DFT results

Formula	Symmetry	Theory	Result
Cs2HgO2	No. 139	HSE06	E_form -1.00 eV/atom
Cs2F5ISi	No. 187	a learned potential, harmonic, on a structure that the potential relaxed and DFT didn't	wavenumber of the lowest-lying q = 0 optical phonon computed with an ML potential (negative for an unstable mode) -69 cm-1; MLIP highest zone-center phonon frequency without the non-analytical correction 908 cm-1; lowest phonon frequency at cell-doubling wavevectors from a machine-learning potential (negative if imaginary) -68 cm-1; most negative phonon frequency (MLIP, 0 if no imaginary modes) -69 cm-1; MLIP maximum phonon frequency 951 cm-1
BCr3Mn3P2	No. 189	PBE	E_form -0.38 eV/atom
AgBiI2O	No. 11	r2SCAN+rVV10	atomic volume 27.7 Å³/atom